Ba4Au3Al in No. 25, neutral interstitial oxygen (O_i), 32-atom cell by HSEsol -> DOS within ~0.4 eV of E_F 0.605 states/eV per atom
IrPdCoNiSi2 in No. 25 by HSE12 -> DOS within ~0.4 eV of E_F 0.372 states/eV per atom, alloy formation enthalpy from the P4mm parent compounds IrPdNi2Si2 and IrPdCo2Si2 174.5 meV atom⁻¹
TaMoN in P4/nmm, Mn substituting for Ta, 1 in 8 by HSE06 -> DOS within ~0.4 eV of E_F 0.204 states/eV per atom, spin polarization near the Fermi level 8.24 %, M_tot per cell 4.581 Bohr magnetons, largest local spin magnetic moment μ_spin 4.216 Bohr magnetons
HfNb2VN4 in No. 156, neutral nitrogen vacancy (Vac_N) (next to 3 Hf and 3 Nb), 32-atom cell by PBEsol -> DOS within ~0.4 eV of E_F 0.394 states/eV per atom